First-principles data

| Formula | Symmetry | System | Functional | Remark | Result |
|---|---|---|---|---|---|
| ordered W0.2Mo0.8SSe | Cm | - | SevenNet-0+D3(BJ) (machine-learned potential) | without LO-TO splitting | highest zone-center phonon 402 cm-1 |
| VHf2NbC4 | C2/m | (010) slab, 4.7 Å film | r²SCAN | doubtful: it includes the strain energy of another functional's geometry | surface energy 3.54 J/m2 |
| TiMnSb | P4/nmm | (001) slab, 12.1 Å film | PBEsol | - | work function 3.63 eV |
| ZrInSn | Cmcm | (001) surface, 4.2 Å film | HSE06 | doubtful | density of states within about 0.2 eV of the Fermi level 0.211 states/eV per atom |